1. a single W adatom on W(110) with In in a quarter of its top layer: RPBE (remark: the same calculation in r2SCAN+rVV10 missed its lab check on metal adatoms; the adatom is metastable, as it's lower once it enters or rearranges the surface; the added element's arrangement is assumed) ΔE_ads from the free atom (negative = exothermic) -6.003 eV
2. a single Ru adatom on Ir(111): RPBE (remark: the same calculation in r2SCAN+rVV10 missed its lab check on metal adatoms; functionals disagree on its spin) ΔE_ads from the free atom (negative = exothermic) -4.303 eV